First-principles data

(110) surface of molybdenum with a 2×1 superstructure of oxygen in threefold hollows at half-monolayer coverage, surface Mo atom (bonded to 2 O and 10 Mo, and to O of the adsorbate; 1.1 Å below the adsorbate-free surface's top heavy atom) beside intact adsorbed BuOH, coverage 0.89 per nm²
functional: r2SCAN ΔSCF on r2SCAN+rVV10 geometries
remark: its lab check passed, but had no case like this
E_B(Mo 3d5/2) (E_F = 0, calibrated to one experimental line): 228.35 eV
Mo 3d5/2 core-level shift with respect to the substrate line: 0.46 eV
ΔBE_initial(Mo 3d5/2) vs. substrate peak: 0.53 eV
final-state (screening) contribution to the Mo 3d5/2 binding energy shift from the substrate line: -0.07 eV